| Formula | Symmetry | Theory | Cell volume per atom [Å³ per atom] |
|---|---|---|---|
| ordered Zr0.25Ti0.75O2 | Cm | GFN1-xTB (tight binding) | 11.3 |